DFT results

Ag2BiGaS4 (silver bismuth gallium sulfide) [#82], using the Ag2BiGaSe4 cell parameters by GGA-PBEsol → lowest optical phonon at the zone centre (negative if imaginary) 33.55 cm⁻¹, mean electronic relative permittivity 8.030, long-wavelength refractive index (mean over directions) 2.834, birefringence (extraordinary less ordinary index) 0.101
Cr3Ge (chromium germanide) [#223], -3% (001) biaxial strain, out-of-plane dimension fixed by r²SCAN → lowest optical phonon at the zone centre (negative if imaginary) 168.0 cm⁻¹
CdY2SiO6 [#148], using the CdLa2SiO6 cell parameters by r²SCAN → lowest optical phonon at the zone centre (negative if imaginary) 114.7 cm⁻¹
C40 TiSi2 by HISS → lowest optical phonon at the zone centre (negative if imaginary) 153.8 cm⁻¹
Mg2ZnO3 (magnesium zinc oxide) [#131] by GGA-PBEsol → lowest optical phonon at the zone centre (negative if imaginary) 103.8 cm⁻¹, mean lattice thermal conductivity at 300 K 24.72 W/(m K), lattice thermal conductivity across the c axis at 300 K 22.20 W/(m K), lattice thermal conductivity along the c axis at 300 K 29.74 W/(m K), mean lattice thermal conductivity at 300 K with a single isotope of each element 25.87 W/(m K)
Ga4N3As [#156], [1-100] axis strained uniaxially by +3% by PET-MAD-S 1.6 (machine-learned potential) → lowest optical phonon at the zone centre (negative if imaginary) 66.41 cm⁻¹
intermetallic LiTaPtZn [#216] by PET-OMat-S (machine-learned potential) → lowest optical phonon at the zone centre (negative if imaginary) 155.3 cm⁻¹, mean lattice thermal conductivity at 300 K 12.90 W/(m K), mean lattice thermal conductivity at 300 K with a single isotope of each element 13.30 W/(m K)
intermetallic Pt7Au [#225] by GGA-PBEsol → lowest optical phonon at the zone centre (negative if imaginary) 82.78 cm⁻¹
CrNi3Zn2 [P4/mmm], on the lattice of MoNi3Zn2 by PET-OMat-S (machine-learned potential) → lowest optical phonon at the zone centre (negative if imaginary) 91.51 cm⁻¹
BaSr3Mg2As4 (barium strontium magnesium arsenide) [#8] by GGA-PBEsol → lowest optical phonon at the zone centre (negative if imaginary) 67.58 cm⁻¹
SrO3 (strontium oxide) [#41], at a pressure of 10 GPa by GGA-PBEsol → lowest optical phonon at the zone centre (negative if imaginary) 52.59 cm⁻¹, mean electronic relative permittivity 3.302, long-wavelength refractive index (mean over directions) 1.817
intermetallic Ca3MgCu2 [#123], biaxially strained by -0.5% in the (100) plane by GGA-PBEsol → lowest optical phonon at the zone centre (negative if imaginary) 72.05 cm⁻¹
Sr4S3Se [#221] by GGA-PBEsol → lowest optical phonon at the zone centre (negative if imaginary) 75.53 cm⁻¹, mean electronic relative permittivity 4.983, mean lattice thermal conductivity at 300 K 8.819 W/(m K), mean lattice thermal conductivity at 300 K with a single isotope of each element 8.936 W/(m K), long-wavelength refractive index (mean over directions) 2.232, birefringence (extraordinary less ordinary index) 0.000
Pd3TeSe5 [#146] by MACE-MPA-0 (machine-learned potential) → lowest optical phonon at the zone centre (negative if imaginary) 81.70 cm⁻¹
Nb4InGeN2 [#187] by GGA-PBEsol → lowest optical phonon at the zone centre (negative if imaginary) 76.58 cm⁻¹, resistivity from phonons at 300 K (in the basal plane) 23.25 μΩ cm, resistivity from phonons at 300 K (along c) 113.4 μΩ cm, electron-phonon coupling constant λ 0.654, electrons' mean free path at 300 K 4.551 nm
intermetallic IrAuIn2 [#225] by GGA-PBEsol → lowest optical phonon at the zone centre (negative if imaginary) 62.87 cm⁻¹
Rb2K2Sr3CaBi4 [#42] by MACE-MPA-0+D3(BJ) (machine-learned potential) → lowest optical phonon at the zone centre (negative if imaginary) 41.47 cm⁻¹
Zn5S4Te [#160] by r²SCAN → lowest optical phonon at the zone centre (negative if imaginary) 37.89 cm⁻¹
MgY2Rh2 [Immm], at 1.5 GPa by PET-OMat-S (machine-learned potential) → lowest optical phonon at the zone centre (negative if imaginary) 105.5 cm⁻¹
MgY2HfO6 (magnesium yttrium hafnium oxide) [#148], using the MgLa2HfO6 cell parameters by GGA-PBEsol → lowest optical phonon at the zone centre (negative if imaginary) 123.5 cm⁻¹
SrSnH6 (strontium tin hydride) [#225] by HSE → lowest optical phonon at the zone centre (negative if imaginary) -136.6 cm⁻¹
NbAu2 [Immm] by r²SCAN → lowest optical phonon at the zone centre (negative if imaginary) 82.38 cm⁻¹
Cd2MnI5Cl [#8], [100] axis strained uniaxially by +3% by r2SCAN+rVV10 → lowest optical phonon at the zone centre (negative if imaginary) 37.30 cm⁻¹
intermetallic CaMg6Sc [#187] by GGA-PBEsol → lowest optical phonon at the zone centre (negative if imaginary) 80.39 cm⁻¹, resistivity from phonons at 300 K (in the basal plane) 18.77 μΩ cm, resistivity from phonons at 300 K (along c) 22.27 μΩ cm, electron-phonon coupling constant λ 0.259, electrons' mean free path at 300 K 7.962 nm
PbSnSeTe [#166] by rev-vdW-DF2 → lowest optical phonon at the zone centre (negative if imaginary) -25.72 cm⁻¹
Cd2Hg2ZnS5 (cadmium mercury zinc sulfide) [#160], biaxially strained by +0.75% in the (0001) plane by PET-OMAD-S (machine-learned potential) → lowest optical phonon at the zone centre (negative if imaginary) 20.02 cm⁻¹
LiRhF4 (lithium rhodium fluoride) [#65] by r2SCAN+D3(BJ) → lowest optical phonon at the zone centre (negative if imaginary) 51.74 cm⁻¹
SiGe2 [#44] by GGA-PBEsol → lowest optical phonon at the zone centre (negative if imaginary) 84.45 cm⁻¹
Zr3AlCN [#164] by GGA-PBEsol → lowest optical phonon at the zone centre (negative if imaginary) 57.74 cm⁻¹, resistivity from phonons at 300 K (in the basal plane) 52.09 μΩ cm, resistivity from phonons at 300 K (along c) 231.8 μΩ cm, electron-phonon coupling constant λ 0.737, electrons' mean free path at 300 K 4.992 nm
intermetallic NiAu2Ga [#47] by r²SCAN → lowest optical phonon at the zone centre (negative if imaginary) 39.49 cm⁻¹
intermetallic PtCoZnGa [#216] by HSE (remark: not the ground state) → lowest optical phonon at the zone centre (negative if imaginary) 134.2 cm⁻¹
Cd3Zn5S5Se3 [#156], using the Mg3Zn5S5Se3 cell parameters by GGA-PBEsol → lowest optical phonon at the zone centre (negative if imaginary) 22.21 cm⁻¹